{"compound": "a-InGaZnO4 cooled at a rate of 3 × 10¹² K/s", "system": "O atom (of a hydroxyl; neighbours Zn at 1.97 Å (which has 4 O), In at 2.12 Å (6 O); H at 0.971 Å; 0.97 Å from the defect) at interstitial H (charge +1; as a hydroxyl; nearest metals Zn at 2.4 Å, In at 2.7 Å, Zn at 2.9 Å, Ga at 3.0 Å and Zn at 3.0 Å)", "method": "HSE06 ΔSCF on r2SCAN geometries", "remark": "a learned potential made the glass; includes a lasting rearrangement of the glass; without the cell's charged background, about 0.2 eV higher per unit of positive charge", "O 1s core-level shift (CLS) from the mean O binding energy in the pristine film [eV]": 1.14}
{"compound": "amorphous SiO2 with 4.1 OH per nm²", "system": "C atom (in C2H5Al; bonded to 3 H and C) of the adsorbed product of the step O-H* + O-AlEt2* → (O)2AlEt* + C2H6 (earlier: AlEt3 monomer binds at O-H and loses Et as C2H6), coverage 0.69 per nm²", "method": "HSE06 ΔSCF on r2SCAN+rVV10 geometries", "remark": "its lab check passed, but had no case like this; one small patch, and a learned potential made the glass; the surface is metastable, as it has a lower form; the product may have lower forms", "carbon 1s ionisation energy referred to the adsorbate-free surface's vacuum level after calibration against a single measured line [eV]": 290.57}